In3BN2P2 (space group P-4m2), -1.5% biaxial strain in the (001) plane by PET-OMAD-S (machine-learned potential) => lowest optical-branch frequency at the BZ center (negative for an imaginary mode) 71.25 cm-1
rubidium strontium arsenide RbSrAs (space group P4/nmm) by r2SCAN meta-GGA => lowest optical-branch frequency at the BZ center (negative for an imaginary mode) 28.18 cm-1